Calculated properties

When InGeCrF$_6$ (space group P3) (-0.75% uniaxial strain along [11-20]) is calculated with HSE06, the calculated band gap is 3.49 eV.